Computed values

[r²SCAN] ordered Cs0.5K0.5LaO2 [Pm, #6] (remark: without LO-TO splitting): highest Γ-point phonon frequency = 448 cm-1
[r²SCAN] SnPd2Ba [P63/mmc, #194]: net magnetization = 0.00 μB/atom
[r²SCAN] Ga7Rb [R-3m, #166]: net magnetization = 0.00 μB/atom
[GGA-PBE] Pt2Mn [Immm, #71]: calculated VBM–CBM gap = 0.00 eV